DFT results

Crystal, Space group, System, Functional, Remark, Result
α-cristobalite SiO2(101) with 4.9 Q³ silanols/nm², -, "N atom (in C9H16HfN2; bonded to 2 C and Hf; accepting an H bond from O) of the adsorbed product of the step O-Hf(C5H5)(NMe2)2* + H → O-Hf(C5H5)(NMe2)(NMeCH2)* + H2 (earlier: HfCp(NMe2)3 binds at O-H and loses NMe2 as HNMe2), adsorbed at a surface density of 0.61 × 10¹⁴ per cm²", PBEsol ΔSCF on r2SCAN+rVV10 geometries, not checked against measurements; the product may have lower forms, "core-level N 1s binding-energy shift (relative to N bonded to 2 C and Hf in gaseous HfCp(NMe2)3, a mean over 3 such atoms) 0.60 eV"
adsorbate-free β-Si3N4(0001), -, "N atom (in C10H29N5Ta; bonded to 2 C and Ta; N-C 1.45 to 1.46 Å, N-Ta 2.06 Å; one of 2 alike) of reacted Ta(NMe2)5 (split into C8H23N4Ta (on N and Si), H (on N) and C2H6N (on Si)), adsorbed at a surface density of 0.67 × 10¹⁴ per cm²", r2SCAN ΔSCF on r2SCAN+rVV10 geometries, "not checked against measurements; the surface is metastable, as it has a lower form; other products may be lower", "core-level N 1s binding-energy shift (relative to N bonded to 2 C and Ta in gaseous Ta(NMe2)5, a mean over 5 such atoms) 1.04 eV; initial-state part of the N 1s shift (relative to N bonded to 2 C and Ta in gaseous Ta(NMe2)5, a mean over 5 such atoms) 2.19 eV; final-state (screening) part of the N 1s shift (relative to N bonded to 2 C and Ta in gaseous Ta(NMe2)5, a mean over 5 such atoms) -1.15 eV"
Cu(111) (clean surface), -, "N atom (bonded to 2 H and C, and to Cu of the surface) of intact adsorbed (3-aminopropyl)triethoxysilane, adsorbed at a surface density of 0.67 × 10¹⁴ per cm²", RPBE ΔSCF on r2SCAN+rVV10 geometries, not checked against measurements, "core-level N 1s binding-energy shift (relative to N bonded to 2 H and C in gaseous APTES, after adding the adsorbate-free surface's work function) -0.17 eV"
hexagonal La2O3, P-3m1, "pair made of a N-on-O substitution and an Al-on-La substitution (NO–AlLa), charge -1, on the O site with 4 La at 2.37 to 2.45 Å, atom: N with 1 Al at 1.86 Å and 3 La at 2.42 to 2.51 Å, part of the defect", r2SCAN ΔSCF, such values missed their lab check, core-level N 1s binding-energy shift (relative to N on O's site at charge -1) 0.21 eV; initial-state part of the N 1s shift (relative to N on O's site at charge -1) 0.05 eV; final-state (screening) part of the N 1s shift (relative to N on O's site at charge -1) 0.16 eV
SiO2 on polar GaN surfaces, -, N atom (bonded to 1 Si at 1.76 Å and 3 Ga at 1.98 to 2.04 Å; bonded to the added Si; 1.4 Å into the GaN from the interface at the Ga face (0001) of GaN) at a Ga dangling bond (backed by three N) with Si in place of the Ga (charge +1; spin moment 1 μB; 0.9 Å into the GaN from the interface at the Ga face (0001) of GaN) in a stack, HSE06 ΔSCF, atoms' shifts narrowly missed their lab check; one small model of the interface; the mean of any spin-split line, core-level N 1s binding-energy shift (relative to the same atom without the defect) 1.04 eV
hydroxylated m-ZrO2(001) slab with 7.5 bridge-bonded OH per nm² of surface, -, "N atom (in C6H17HfN2O; bonded to 2 C and Hf; one of 2 alike) of the adsorbed product of the step O-Hf(NEtMe)3* + H2O → O-Hf(NEtMe)2(OH)* + HNEtMe (earlier: Hf(NEtMe)4 binds at O-H and loses NEtMe as HNEtMe), adsorbed at a surface density of 0.93 × 10¹⁴ per cm²", PBEsol ΔSCF on r2SCAN+rVV10 geometries, not checked against measurements; the product may have lower forms, core-level N 1s binding-energy shift (relative to N bonded to 2 C and Hf in gaseous Hf(NEtMe)4) -0.64 eV
GaN, -, "pair made of a Cd-on-Ga substitution and an Al-on-Ga substitution (CdGa–AlGa), charge -1, atom: N with 1 Al at 1.84 Å, 2 Ga at 1.90 to 1.91 Å and 1 Cd at 2.19 Å, 1.8 Å from the defect", PBEsol ΔSCF on r2SCAN geometries, such values missed their lab check, core-level N 1s binding-energy shift (relative to the perfect crystal) -1.10 eV
amorphous Ta2O5 surface at a coverage of 4.7 OH per nm², -, "N atom (in C12H29N3Ta; bonded to 2 C and Ta; one of 2 alike) of the adsorbed product of the step O-H* + Ta(NtBu)(NEt2)3 → O-Ta(NtBu)(NEt2)2* + HNEt2, adsorbed at a surface density of 0.79 × 10¹⁴ per cm²", r2SCAN ΔSCF on r2SCAN+rVV10 geometries, "not checked against measurements; one small patch, and a learned potential made the glass; the surface is metastable, as it has a lower form; the product may have lower forms", core-level N 1s binding-energy shift (relative to N bonded to 2 C and Ta in gaseous Ta(NtBu)(NEt2)3) -1.05 eV; initial-state part of the N 1s shift (relative to N bonded to 2 C and Ta in gaseous Ta(NtBu)(NEt2)3) -0.20 eV; final-state (screening) part of the N 1s shift (relative to N bonded to 2 C and Ta in gaseous Ta(NtBu)(NEt2)3) -0.85 eV